{"compound": "gaseous GaHI2", "system": "name: hydridodiiodogallium", "method": "r2SCAN-D4//ωB97X-D3(BJ)", "remark": "not checked against measurements", "adiabatic ionization energy (AIE) [eV]": 9.12, "adiabatic electron affinity Eea [eV]": 1.69}